Computed values

With HSE06, we obtain for BaPb$_3$Se$_3$S (space group I4/mmm) (remark: doubtful: the cell and its end members may not have kept one structure) a mixing energy relative to BaPb$_3$S$_4$ and BaPb$_3$Se$_4$ in the P4/mmm structure of 13.16 meV/atom.